{"formula": "trigonal PbHgS₂", "sg": "#156", "xc": "DFT (PBEsol)", "remark": "doubtful", "volume [Å³/atom]": 29.6}
{"formula": "monoclinic HfWO₄", "sg": "#14", "case": "+0.5% uniaxial strain along [010]", "xc": "DFT-LDA", "calculated band gap [eV]": 0.00}